an O vacancy with added 2 H near the interface of amorphous Al2O3 on SnO(001), 1.1 Å into the amorphous Al2O3 from interface 1
functional: r²SCAN+rVV10
remark: one site in one model; this method missed its lab check
d(Al-H), q = 0: 1.602 Å
ν̃_harm(Al-H), charge state 0: 1821 1/cm
anharmonic Al–H stretch-mode frequency at charge state 0: 1762 1/cm
harmonic ν̃(Al–D) for defect charge 0: 1311 1/cm
anharmonic Al-deuterium stretching vibrational frequency in the 0 charge state: 1280 1/cm